DFT results

Compound & Symmetry & Method & Remark & Total-energy difference E − E_R3c [meV per atom] \\
\hline
LiTaO3 & P4/mbm, tetragonal & DFT (LDA) & doubtful: it includes the strain energy of another functional's geometry & 105.9 \\